| crystal | symmetry | method | ε1 at 633 nm | imaginary relative permittivity (2nk) at 633 nm |
|---|---|---|---|---|
| SrScSn | P4/nmm | DFT (r2SCAN) | 7.2 | 15 |
| Sc5HfAs6 | C2/m | DFT (r2SCAN) | 11 | 12 |